First-principles data

formula	functional	remark	thermochemical onset at 0 K [eV]
the gas-phase dissociative electron attachment e⁻ + SeH → Se + H⁻	PBE0-D3(BJ)//ωB97X-D3(BJ)	not checked against measurements	2.59